Q: What does r2SCAN+U+rVV10 give for LiCo(CO$_{3}$)$_{2}$·4H$_{2}$O (Cc)?
A: The energy above the hull (EAH) is 29 meV atom⁻¹ and the crystal density is 1.96 g/cm³.

Task: estimate the r2SCAN+rVV10 shifted to the HSE06 gap result for cesium calcium plutonium chloride (Cs$_{3}$Ca$_{2}$PuCl$_{9}$) (P$\bar{3}$m1).
Answer: computed absorption edge offset above E$_{g}$ 0.06 eV, direct-transition absorption onset at α = 10 × 10⁴ cm⁻¹ 7.50 eV, direct optical absorption coefficient α at λ = 589 nm 4.6 per μm and η$_{max}$ of an ideal 0.5 μm thick solar cell (direct transitions only) 26.2 %

Task: estimate the r2SCAN meta-GGA result for intermetallic Ba$_{2}$AgIn (P4/mmm).
Answer: plasma frequency ω$_{p}$ 3.38 eV, rms band velocity at the Fermi level 4.65 ×10⁵ m/s, ρ·λ 22.3 ×10⁻¹⁶ Ω m², ħω_p,min 2.02 eV, largest principal plasma frequency 3.88 eV and resistivity scaling figure of merit ρλ for the best axis 17.1 ×10⁻¹⁶ Ω m²

Task: estimate the r2SCAN meta-GGA result for calcium zinc fluoride (Ca$_{4}$Zn$_{3}$F$_{14}$) (P$\bar{6}$2m).
Answer: E$_{g}$ (r2SCAN, no SOC) 5.77 eV

Q: What does r2SCAN+rVV10 give for C12H12O6P2 (P21/c)?
A: The ΔH$_{f}$ is -0.6 eV per atom.

Q: What does r2SCAN meta-GGA give for intermetallic Y$_{4}$Mg$_{3}$Fe$_{2}$ (P2/m)?
A: The μ_0M_s is 0.15 T and the P(E$_{F}$) is -12 %.

Q: What does r2SCAN meta-GGA give for scandium palladium telluride (ScPd$_{5}$Te) (P4/mmm)?
A: The 450 nm reflectance is 53 %, the 550 nm reflectance is 58 %, the 633 nm reflectance is 62 % and the 650 nm reflectance is 63 %.

Q: What does r2SCAN+rVV10 shifted to the HSE06 gap give for C$_{11}$H$_{13}$NO$_{3}$ (P$\bar{1}$)?
A: The refractive index for 589 nm light polarised at an angle of 39° to the b-axis is 1.51, the index of refraction at 31° to the a-axis for a wavelength of 589 nm is 1.86 and the n (λ = 589 nm, E at 45° to c) is 1.96.